Formula & System & Functional & Remark & E_seg,min (from a bulk W interstitial site, negative if bound) [eV] \\
\hline
B at the Σ9 (221)[1-10] symmetric tilt grain boundary in bcc W & one solute atom per 0.90 nm² & DFT-r2SCAN & this method missed its lab check & -3.47 \\